crystal  space group  system  method  remark  result  experiment
Cu₂MgSiSe₄  I4̄2m  -  PET-OMAD-S (machine-learned potential)  -  shear modulus (Hill average) 22.35 GPa; Young's modulus (Hill average) 60.17 GPa; elastic constant C11 86.20 GPa; elastic constant C12 57.32 GPa; elastic constant C13 55.88 GPa; elastic constant C33 76.70 GPa  -
magnesium nitride (Mg₃N₂)  P3̄m1  +3% biaxial strain in the (11-20) plane  PBEsol  -  calculated smallest direct gap 1.437 eV  unstrained Mg3N2 (anti-bixbyite, Ia-3): band gap = 2.8 eV
CoNbHfSi₂  I4̄m2  -  HSE06  -  calculated band gap 0.0 eV  -
Ga₂AlSn₆N₃  C2/m  -  r2SCAN  -  density of states within about 0.4 eV of the Fermi level 0.311 states/eV per atom  -
Rh₂CrS₄  Fd3̄m  -  r2SCAN  -  density of states within about 0.4 eV of the Fermi level 0.600 states/eV per atom; largest spin moment on one atom 3.497 μB  -
Sn₂PtTiS₈  P2/m  -  BEEF-vdW  -  hole mass (harmonic mean over directions) 0.898 m_e  -
VBa₂O₄  I4/mmm  -  HSE06  -  bulk modulus 99 GPa  -
MnGe₄S₅  I4  spins ferromagnetic  optB88-vdW  -  net moment 0.5 μB per atom  -
ZnCdMg₂Te₄  Cm  -1.5% uniaxial strain along [001], other dimensions held  r2SCAN  -  hole mass (harmonic mean over directions) 0.396 m_e; energy relative to the unstrained cell 1.568 meV/atom; uniaxial stress, positive in tension -0.952 GPa  -
Te₂O₂SeS  Pm  +2% biaxial strain in the (001) plane  r²SCAN+D3(BJ)  -  onset of strong absorption (10 per μm) 2.382 eV; reflectance at 589 nm 34.55 %; refractive index at 589 nm 3.836; extinction coefficient at 589 nm 0.239; refractive index at 193 nm 1.074; extinction coefficient at 193 nm 1.716  -
carbon dioxide (CO₂)  P4₂/mnm  started as P41212  rVV10  -  energy relative to the R-3c structure -1.75 meV/atom  -
ZnFe₈Nb₃  P3m1  -  SCAN+rVV10  not the ground state  density of states within about 0.4 eV of the Fermi level 0.782 states/eV per atom; spin polarisation near the Fermi level -9.61 %; largest spin moment on one atom 2.051 μB  -
Ag₂BaGeSe₂Te₂  Fmm2  on the lattice of BaAg2SiSe2Te2  LDA  -  calculated band gap 0.0 eV  -
Au₇Co  Fm3̄m  -  HSE12  not the ground state; doubtful  net moment 0.3 μB per atom  -
omega-phase titanium  -  -  HSE06  -  density of states within about 0.2 eV of the Fermi level 0.469 states/eV per atom; mean Fermi velocity 2.275 10⁵ m/s  -
cadmium germanium nitride (CdGeN₂)  R3̄m  -  PBEsol  -  elastic constant C44 -13.96 GPa  -